Calculated properties

Formula & System & Functional & Remark & Result \\
\hline
regular Si-Si bond with added 2 F near the interface of SiO2 on Si(001) (model 2) & 1.9 Å on the silicon side of interface no. 1 & HSE & one site in one model & net magnetic moment (spin only) in charge state +2 0.00 μ_B \\
an O vacancy with added H and F near the interface of amorphous Al2O3 on amorphous InGaZnO4 & 6.4 Å into the amorphous InGaZnO4 from interface 1 & HSE & one site in one model & net magnetic moment (spin only) in charge state +2 0.00 μ_B \\
N on S's site beside a vacancy of S across the layer in free-standing monolayer 2H-WS2 & - & HSE & such sites, shapes and spins missed their lab check & net spin polarization N_↑ − N_↓ in the +1 charge state 0.0 μ_B; distance from N to the nearest W atom, charge state q = +1 1.93 angstrom; Bader charge of the N atom in charge state +1 -1.46 e; net spin polarization N_↑ − N_↓ in the 0 charge state 1 μ_B; distance from N to the nearest W atom, charge state q = 0 1.94 angstrom; Bader charge of the N atom in charge state 0 -1.45 e \\
near-interfacial V_O defect with one H atom added, a-SiO₂ on a-InGaZnO₄, model #2 & in the amorphous InGaZnO₄, 3.4 Å away from interface 2 & HSE & one site in one model; the passivant doesn't stay bonded at the defect; its depth differs with its charge & net magnetic moment (spin only) in charge state +3 0.00 μ_B; nearest-neighbour distance of the H atom (H–O), q = +3 0.967 angstrom; IAO-based partial atomic charge on H at total charge +3 0.40 e \\
interstitial H atom close to the interface of HfO₂/SiO₂ with Si₀.₇₅Ge₀.₂₅(001) pseudomorphically strained to Si & Si₀.₇₅Ge₀.₂₅ side of interface 4 with SiO₂ (lower Si₀.₇₅Ge₀.₂₅(001) face), distance 6.6 Å, bonded neighbors 2 Si for charge +1 and 1 Si for charge -1 & HSE & one site in one model & net magnetic moment (spin only) in charge state 0 1 μ_B; nearest-neighbour distance of the H atom (H–Si), q = 0 1.623 angstrom; IAO-based partial atomic charge on H at total charge 0 -0.11 e; largest Hirshfeld atomic magnetic moment, on Si, in charge state 0 0.22 μ_B \\
O vacancy decorated with 2 F atoms near the amorphous Al₂O₃/amorphous InGaZn₄O₇ interface & in the amorphous InGaZn₄O₇, 2.2 Å away from interface 1 & HSE & one site in one model & net magnetic moment (spin only) in charge state 0 0.00 μ_B \\
Si dangling bond (backed by two O and one Si) with B in place of the Si near the interface of SiO2 on Si0.75Ge0.25(110) strained to Si & in the amorphous SiO₂, 1.4 Å away from interface 1 & HSE & one site in one model & net magnetic moment (spin only) in charge state 0 0.00 μ_B; nearest-neighbour distance of the B atom (B–O), q = 0 1.356 angstrom; IAO-based partial atomic charge on B at total charge 0 0.42 e \\
O vacancy decorated with 2 H atoms near the amorphous Al₂O₃/amorphous InGa₃Zn₂O₈ interface & in the amorphous Al₂O₃, 0.4 Å away from interface 2 & HSE & one site in one model & net magnetic moment (spin only) in charge state +1 1 μ_B; largest Hirshfeld atomic magnetic moment, on H, in charge state +1 0.23 μ_B \\